We ran r²SCAN on substitutional Mn on the Ti site at the coherent (111) twin boundary with the mirror plane on the cation layer in titanium mononitride (Fm-3m) (remark: not checked against measurements) and found that its segregation energy at the site closest to the fault plane (negative = bound) is 0.135 eV, its E_seg at the most stable site near the fault, negative for binding is -0.015 eV and its Δγ per 1% of sites (dilute random solution estimate) is 3.3 mJ/m².
We ran harmonic transition-state theory on r2SCAN+rVV10//rev-vdW-DF2 on SiH3N(CH3)2* → SiH2N(CH3)2* + H* on Ru/Si-terminated RuSi(110) (CsCl-type) with 7.2 Cl per nm² already adsorbed (0.97 nm² surface supercell) (remark: the same calculation in rev-vdW-DF2 missed its lab check on clean surfaces' barriers; the barrier may be too high, as the path starts above the reactants' lowest state; the surface itself rearranges; the layer rearranges into a higher form than its reference, and a lower one may exist; may be too fast, as any rise to the separated fragments isn't counted) and found that its decadic logarithm of the reactive sticking coefficient at 300 °C in the absence of blocking by the layer is 0.0.
We ran DD-PBE0 on HSE06 geometries on a complex of As on the Si site and Sn on the Si site in low quartz (silicon dioxide) (charge 0, spin 1/2, about C1 symmetry, nucleus: Si with 4 O at 1.60 to 1.63 Å, 3.18 Å from the atom with the most spin) (remark: this charge is never the stable one) and found that its integrated spin magnetization in the atom's Voronoi volume is 0.007 electrons.
We ran LAK on r2SCAN geometries on an In atom (bonded to 5 O; 3.13 Å from the defect) at interstitial H (charge -1; as H on metal; nearest metals Ga at 1.6 Å, Ga at 1.9 Å, Zn at 3.1 Å, In at 3.1 Å and Ga at 3.4 Å) in amorphous In-Ga-Zn-O (In:Ga:Zn = 2:1:2) (remark: such values missed their lab check, which had only other elements; a learned potential made the glass; usually not the lowest form at this charge; includes a lasting rearrangement of the glass) and found that its nuclear quadrupole interaction constant C_Q(¹¹⁵In) is 166 MHz.
When the solution-phase equilibrium [Zn(C10H13N2O8)]⁻ ⇄ [Zn(C10H12N2O8)]²⁻ + H⁺ (solvent: water) (ligand, in any protonation state: ethylenediaminetetraacetate) is calculated with r2SCAN-D4/SMD//B3LYP-D4 with no outer waters and a literature proton hydration energy (remark: the same calculation in ωB97M-V/SMD missed its lab check; the method's mean absolute error on like measurements is 4.0 log units), the acidity constant pK_a at 25 °C is 2.7.
We ran r²SCAN on Co at the coincidence interface of Mo(110) with TiN(001) (most stable site, one solute atom per 0.84 nm², matched at 12:10 surface cells, rotated by 26.2°, TiN strained by -1.9% and -4.1%) (remark: an idealized interface, with no sites tried inside the TiN) and found that its distance from the Co solute to the nearest Mo atom is 2.40 angstrom, its distance from the Co solute to the nearest Ti atom is 2.56 angstrom, its atoms-in-molecules (AIM) charge of the Co solute atom is -0.93 e, its atomic magnetic moment of the Co solute, Hirshfeld partitioning is 0.81 Bohr magnetons and its Voronoi cell volume of the Co solute is 12.7 Å3.
We ran r2SCAN-D4/SMD//B3LYP-D4 on the oxidation of the Ge–Si bond in SiGe (modeled by the cluster Ge(SiH3)3-SiH3) by H2O2 combined with HCl in aqueous solution (microsolvated by 3 additional waters, 1 M etchant with its components preassociated, oxidation in a single step) (remark: this method missed its lab check) and found that its ΔG of the reactant complex vs. separated reactants (25 °C) is 33.8 kJ mol⁻¹, its transition-state Gibbs free energy relative to separated reactants, Ge-O and Si-O formation, Ge-Si and O-O cleavage and H transfer at 25 °C is 86.2 kJ mol⁻¹ and its ΔG(separated reactants → product complex) at 25 °C is -390.9 kJ mol⁻¹.
When an O vacancy near the interface of amorphous Al2O3 on monolayer WSe2 (3-coordinated site (all Al) in amorphous Al2O3, 5.5 Å away from interface 2) is calculated with HISS (remark: one site in one model; one charge is only metastable; includes a wider rearrangement of the stack; an unsure charge correction; a lower structure may be missing; the same calculation in HSE06 missed its lab check), the E_t − E_V (+2/+1, ML WSe2) is 2.27 eV.
When H_Pt in PtSi(011) (Si-terminated, site depth 1.0 Å) (b<a<c, H to one side of the vacancy, vacancy creation included) is calculated with rev-vdW-DF2 (remark: this method missed its lab check on pure metals; metastable, as the impurity lies lower away from the site), the replacement energy of Pt by H, with ½ H2(g) as the H source and solid Pt as the Pt reservoir is 1.80 eV and the segregation energy relative to the equivalent site 4.0 Å below the surface (negative if this site is favored) is -0.39 eV.
We ran HSE06 on P on Si's site near the interface of SiO2 on Si(001) (model 3) (7.7 Å into the Si from interface 1) (remark: one site in one model; this method missed its lab check) and found that its ε(+1/0) − E_VBM, Si is 1.08 eV.
We ran TASK on lanthanum substituting for hafnium near the interface of amorphous HfO2 on amorphous InGaZn4O7 (5-coordinated site (all O) in amorphous HfO2, 0.8 Å away from interface 1) (remark: one site in one model; shallow levels aren't counted) and found that its equilibrium charge state for E_F = E_VBM of a-InGaZn4O7 is 1 e and its stable charge state with the Fermi level at the conduction band minimum of a-InGaZn4O7 is -1 e.
We ran HSE06 (partly with r2SCAN force constants) + T-matrix and Boltzmann transport on a Br substitutional in diamond cubic elemental silicon (net charge +2, 1 unpaired e⁻, 1E20 defects/cc, free-carrier scattering omitted) (remark: the same calculation in r2SCAN missed its lab check on dopants that give free carriers; leaves out scattering by the defect's spin or reorientation; from a small supercell, whose images affect the defect strongly; rough, as an atom is too loosely held to be harmonic) and found that its mean phonon-defect scattering rate τ⁻¹ at 1 THz from the force-constant perturbation V_K alone is 0.79 ns⁻¹, its mean phonon-defect scattering rate τ⁻¹ at 1.5 THz from the force-constant perturbation V_K alone is 5.3 ns⁻¹, its mean phonon-defect scattering rate τ⁻¹ at 2 THz from the force-constant perturbation V_K alone is 33 ns⁻¹, its mean phonon-defect scattering rate τ⁻¹ at 3 THz from the force-constant perturbation V_K alone is 99 ns⁻¹, its mean phonon-defect scattering rate τ⁻¹ at 4 THz from the force-constant perturbation V_K alone is 140 ns⁻¹ and its mean phonon-defect scattering rate τ⁻¹ at 6 THz from the force-constant perturbation V_K alone is 87 ns⁻¹.
We ran optB86b-vdW on r2SCAN geometries on Mn on the N site in tantalum mononitride (P-6m2) (remark: not checked against measurements) and found that its E_sol(Mn) vs. bulk Mn and N2 is 7.86 eV.
When Cr on the Si site in trimolybdenum silicide (Pm-3n) (chemical-potential range limited by precipitation of the pure elements or by vacancies forming spontaneously, without other compounds as competing phases) is calculated with PBEsol on r2SCAN geometries (remark: not checked against measurements), the solution energy of Cr under Mo-rich conditions, relative to bulk Cr is 0.74 eV and the solution energy of Cr under Si-rich conditions, relative to bulk Cr is 2.22 eV.
When the abstraction reaction B(CH3)3 + NH2 → B(CH2)(CH3)2 + NH3 in the gas phase is calculated with r2SCAN-D4//ωB97X-D3(BJ), the heat of reaction ΔH at 298 K is -44.0 kJ mol⁻¹.
When Sc on the Sn site in rutile stannic oxide (charge 0, spin 1/2, about Cs symmetry, nucleus: Sn with 6 O at 2.05 to 2.07 Å, 4.84 Å from the atom with the most spin, mean of 2 alike) is calculated with DD-PBE0 on HSE06 geometries, the integrated spin magnetization in the atom's Voronoi volume is 0.000 electrons.